Computed values

Within DFT (r2SCAN), Pd<sub>4</sub>CuInP (#123) is found to have an interband ε<sub>2</sub> at 0.5 eV of 31, an interband ε<sub>2</sub> at 0.75 eV of 42, an interband ε<sub>2</sub> at 1 eV of 32, an interband ε<sub>2</sub> at 1.25 eV of 27, an interband ε<sub>2</sub> at 1.5 eV of 21 and an interband ε<sub>2</sub> at 2 eV of 19. Within DFT (r2SCAN), Ta4W3 (R-3m) is found to have an interband ε<sub>2</sub> at 3 eV of 18 and an interband ε<sub>2</sub> at 5 eV of 15. Within DFT (r2SCAN), Ti<sub>7</sub>Bi<sub>2</sub> (#189) is found to have an interband ε<sub>2</sub> at 3 eV of 17 and an interband ε<sub>2</sub> at 5 eV of 9.8. Within DFT (r2SCAN), LaPtSi (I41md) is found to have an interband ε<sub>2</sub> at 0.5 eV of 54, an interband ε<sub>2</sub> at 0.75 eV of 46, an interband ε<sub>2</sub> at 1 eV of 41, an interband ε<sub>2</sub> at 1.25 eV of 25, an interband ε<sub>2</sub> at 1.5 eV of 18 and an interband ε<sub>2</sub> at 2 eV of 11. CoNi<sub>8</sub> (#139) was studied in DFT (r2SCAN), where its interband ε<sub>2</sub> at 3 eV equals 11 and its interband ε<sub>2</sub> at 5 eV equals 3.6. Within r²SCAN+rVV10, Sc<sub>3</sub>Te<sub>2</sub>Se<sub>2</sub> (#12) is found to have an interband ε<sub>2</sub> at 3 eV of 8.3 and an interband ε<sub>2</sub> at 5 eV of 7.2. YbU(BO<sub>3</sub>)<sub>2</sub> (#148) was studied in r²SCAN+U, where its interband ε<sub>2</sub> at 0.5 eV equals 0.11, its interband ε<sub>2</sub> at 0.75 eV equals 0.19, its interband ε<sub>2</sub> at 1 eV equals 0.10, its interband ε<sub>2</sub> at 1.25 eV equals 0.03, its interband ε<sub>2</sub> at 1.5 eV equals 0.00 and its interband ε<sub>2</sub> at 2 eV equals 0.04. Within DFT (r2SCAN), Nb2V2Mo3 (C2/m) is found to have an interband ε<sub>2</sub> at 3 eV of 21 and an interband ε<sub>2</sub> at 5 eV of 15. Mg<sub>3</sub>HfZn<sub>4</sub> (#139) was studied in DFT (r2SCAN), where its interband ε<sub>2</sub> at 0.5 eV equals 60, its interband ε<sub>2</sub> at 0.75 eV equals 46, its interband ε<sub>2</sub> at 1 eV equals 43, its interband ε<sub>2</sub> at 1.25 eV equals 32, its interband ε<sub>2</sub> at 1.5 eV equals 33 and its interband ε<sub>2</sub> at 2 eV equals 22. Within r²SCAN+rVV10, Y<sub>6</sub>C<sub>2</sub>O (#12) is found to have an interband ε<sub>2</sub> at 0.5 eV of 30, an interband ε<sub>2</sub> at 0.75 eV of 14, an interband ε<sub>2</sub> at 1 eV of 20, an interband ε<sub>2</sub> at 1.25 eV of 17, an interband ε<sub>2</sub> at 1.5 eV of 12 and an interband ε<sub>2</sub> at 2 eV of 7.6. NdCo2B2 (neodymium cobalt boride) (I4/mmm, no. 139) was studied in DFT (r2SCAN), where its interband ε<sub>2</sub> at 3 eV equals 8.5 and its interband ε<sub>2</sub> at 5 eV equals 7.2. ordered Pd<sub>7</sub>Ga<sub>0.5</sub>Al<sub>0.5</sub> (#123) was studied in DFT (r2SCAN), where its interband ε<sub>2</sub> at 0.5 eV equals 89, its interband ε<sub>2</sub> at 0.75 eV equals 62, its interband ε<sub>2</sub> at 1 eV equals 47, its interband ε<sub>2</sub> at 1.25 eV equals 36, its interband ε<sub>2</sub> at 1.5 eV equals 28 and its interband ε<sub>2</sub> at 2 eV equals 19. Within r²SCAN+rVV10, Tl<sub>2</sub>PaSn<sub>2</sub>S<sub>6</sub> (#12) is found to have an interband ε<sub>2</sub> at 3 eV of 10 and an interband ε<sub>2</sub> at 5 eV of 13. Within DFT (r2SCAN), Ca<sub>2</sub>Pd<sub>2</sub>Ag (#15) is found to have an interband ε<sub>2</sub> at 0.5 eV of 54, an interband ε<sub>2</sub> at 0.75 eV of 36, an interband ε<sub>2</sub> at 1 eV of 23, an interband ε<sub>2</sub> at 1.25 eV of 21, an interband ε<sub>2</sub> at 1.5 eV of 17 and an interband ε<sub>2</sub> at 2 eV of 12. Zr<sub>2</sub>Ir<sub>3</sub>Al<sub>9</sub> (#63) was studied in DFT (r2SCAN), where its interband ε<sub>2</sub> at 3 eV equals 20 and its interband ε<sub>2</sub> at 5 eV equals 11. Within DFT (r2SCAN), Cr4ZnGaC2 (P-6m2) is found to have an interband ε<sub>2</sub> at 0.5 eV of 24, an interband ε<sub>2</sub> at 0.75 eV of 31, an interband ε<sub>2</sub> at 1 eV of 50, an interband ε<sub>2</sub> at 1.25 eV of 42, an interband ε<sub>2</sub> at 1.5 eV of 29 and an interband ε<sub>2</sub> at 2 eV of 19. Within DFT (r2SCAN), CaHf<sub>2</sub>ZrN<sub>4</sub> (#74) is found to have an interband ε<sub>2</sub> at 3 eV of 1.7 and an interband ε<sub>2</sub> at 5 eV of 4.5. Hf<sub>2</sub>MnZn (#123) was studied in DFT (r2SCAN), where its interband ε<sub>2</sub> at 0.5 eV equals 50, its interband ε<sub>2</sub> at 0.75 eV equals 16, its interband ε<sub>2</sub> at 1 eV equals 12, its interband ε<sub>2</sub> at 1.25 eV equals 11, its interband ε<sub>2</sub> at 1.5 eV equals 15 and its interband ε<sub>2</sub> at 2 eV equals 23. La<sub>3</sub>Ga<sub>3</sub>Al<sub>8</sub> (#71) was studied in DFT (r2SCAN), where its interband ε<sub>2</sub> at 3 eV equals 18 and its interband ε<sub>2</sub> at 5 eV equals 6.7. Ba<sub>3</sub>Pd<sub>7</sub>In<sub>2</sub> (#166) was studied in DFT (r2SCAN), where its interband ε<sub>2</sub> at 0.5 eV equals 66, its interband ε<sub>2</sub> at 0.75 eV equals 28, its interband ε<sub>2</sub> at 1 eV equals 18, its interband ε<sub>2</sub> at 1.25 eV equals 17, its interband ε<sub>2</sub> at 1.5 eV equals 17 and its interband ε<sub>2</sub> at 2 eV equals 17. Within DFT (r2SCAN), YRh<sub>4</sub>GaSn<sub>2</sub> (#166) is found to have an interband ε<sub>2</sub> at 0.5 eV of 52, an interband ε<sub>2</sub> at 0.75 eV of 38, an interband ε<sub>2</sub> at 1 eV of 29, an interband ε<sub>2</sub> at 1.25 eV of 27, an interband ε<sub>2</sub> at 1.5 eV of 19 and an interband ε<sub>2</sub> at 2 eV of 13. Within DFT (r2SCAN), Ba3Au2Sn7 (Cmmm) is found to have an interband ε<sub>2</sub> at 0.5 eV of 64, an interband ε<sub>2</sub> at 0.75 eV of 55, an interband ε<sub>2</sub> at 1 eV of 47, an interband ε<sub>2</sub> at 1.25 eV of 34, an interband ε<sub>2</sub> at 1.5 eV of 25 and an interband ε<sub>2</sub> at 2 eV of 17. TlCuSe<sub>2</sub> (#122) was studied in DFT (r2SCAN), where its interband ε<sub>2</sub> at 3 eV equals 3.5 and its interband ε<sub>2</sub> at 5 eV equals 6.3. Within DFT (r2SCAN), La<sub>3</sub>Au<sub>2</sub>Zn<sub>2</sub>Ge<sub>4</sub> (#71) is found to have an interband ε<sub>2</sub> at 0.5 eV of 31, an interband ε<sub>2</sub> at 0.75 eV of 22, an interband ε<sub>2</sub> at 1 eV of 20, an interband ε<sub>2</sub> at 1.25 eV of 23, an interband ε<sub>2</sub> at 1.5 eV of 24 and an interband ε<sub>2</sub> at 2 eV of 20. Within DFT (r2SCAN), SrNi4Sn2 (I4/mcm) is found to have an interband ε<sub>2</sub> at 0.5 eV of 65, an interband ε<sub>2</sub> at 0.75 eV of 41, an interband ε<sub>2</sub> at 1 eV of 29, an interband ε<sub>2</sub> at 1.25 eV of 21, an interband ε<sub>2</sub> at 1.5 eV of 16 and an interband ε<sub>2</sub> at 2 eV of 9.2. Ni<sub>2</sub>CoGe (#123) was studied in DFT (r2SCAN), where its interband ε<sub>2</sub> at 0.5 eV equals 34, its interband ε<sub>2</sub> at 0.75 eV equals 45, its interband ε<sub>2</sub> at 1 eV equals 48, its interband ε<sub>2</sub> at 1.25 eV equals 52, its interband ε<sub>2</sub> at 1.5 eV equals 45 and its interband ε<sub>2</sub> at 2 eV equals 30. Within DFT (r2SCAN), MoPt<sub>9</sub>Cu<sub>2</sub> (#123) is found to have an interband ε<sub>2</sub> at 0.5 eV of 117, an interband ε<sub>2</sub> at 0.75 eV of 83, an interband ε<sub>2</sub> at 1 eV of 71, an interband ε<sub>2</sub> at 1.25 eV of 68, an interband ε<sub>2</sub> at 1.5 eV of 60 and an interband ε<sub>2</sub> at 2 eV of 30. CaCuSb<sub>2</sub> (#129) was studied in DFT (r2SCAN), where its interband ε<sub>2</sub> at 0.5 eV equals 58, its interband ε<sub>2</sub> at 0.75 eV equals 41, its interband ε<sub>2</sub> at 1 eV equals 19, its interband ε<sub>2</sub> at 1.25 eV equals 9.4, its interband ε<sub>2</sub> at 1.5 eV equals 5.4 and its interband ε<sub>2</sub> at 2 eV equals 5.3. Within r²SCAN+rVV10, LaYSb (#129) is found to have an interband ε<sub>2</sub> at 0.5 eV of 17, an interband ε<sub>2</sub> at 0.75 eV of 20, an interband ε<sub>2</sub> at 1 eV of 22, an interband ε<sub>2</sub> at 1.25 eV of 17, an interband ε<sub>2</sub> at 1.5 eV of 13 and an interband ε<sub>2</sub> at 2 eV of 11. Within DFT (r2SCAN), Y4P2SeS (P2/m) is found to have an interband ε<sub>2</sub> at 3 eV of 5.0 and an interband ε<sub>2</sub> at 5 eV of 7.5. ScZr<sub>2</sub>TiCo<sub>2</sub> (#72) was studied in DFT (r2SCAN), where its interband ε<sub>2</sub> at 0.5 eV equals 57, its interband ε<sub>2</sub> at 0.75 eV equals 24, its interband ε<sub>2</sub> at 1 eV equals 13, its interband ε<sub>2</sub> at 1.25 eV equals 18, its interband ε<sub>2</sub> at 1.5 eV equals 22 and its interband ε<sub>2</sub> at 2 eV equals 26. Within DFT (r2SCAN), Ta<sub>3</sub>RuRh<sub>2</sub> (#74) is found to have an interband ε<sub>2</sub> at 3 eV of 24 and an interband ε<sub>2</sub> at 5 eV of 13.